L12 Al3Zr(111) with one adsorbed O atom per cell, 116 Å² surface cell
functional: r²SCAN
mean length of the Al–O bonds joining the added atoms to the substrate: 1.82 angstrom
mean length of the Zr–O bonds joining the added atoms to the substrate: 2.13 angstrom

Al-terminated θ-CuAl2(001) with 8.3 O atoms per nm², deposited at random and annealed, ensemble average over 2 supercells, each 144 Å² in surface area
functional: r²SCAN
mean length of the Al–O bonds joining the added atoms to the substrate: 1.81 angstrom

fcc Al(100) surface covered by a thin SiO₂ layer quenched from the melt, layer areal density 40 atoms/nm², average of 2 samples, 128 Å² in-plane cell
functional: r²SCAN
remark: a learned potential made the layer
mean length of the Al–O bonds joining the added atoms to the substrate: 1.83 angstrom
mean length of the Al–Si bonds joining the added atoms to the substrate: 2.48 angstrom

P-3m1 Pt2Al3(01-12) with 15.9 O atoms per nm², deposited at random and annealed, mean of 2 samples, 151 Å² surface cell
functional: r²SCAN
mean length of the Al–O bonds joining the added atoms to the substrate: 1.80 angstrom
mean length of the Pt–O bonds joining the added atoms to the substrate: 2.12 angstrom